Simulation summary

Compound; Case; Theory; Remark; Harmonic vibrational frequency [cm^-1]; Harmonic frequency of the deuterated isotopologue (D replacing H) [cm^-1]
amorphous SiO2 surface model (OH coverage = 4.1 nm⁻²); "band of the O-H stretch of hydrogen-bonded OH bonded to Si (the 3rd highest in wavenumber of 3 such; one mode per cell) at the reacting site before the step O-H* + SiMe3Cl → O-SiMe3* + HCl, 1.5 nm² cell"; r²SCAN+rVV10; "such values missed their lab check in r2SCAN+rVV10; one small patch, and a learned potential made the glass"; 3512; 2563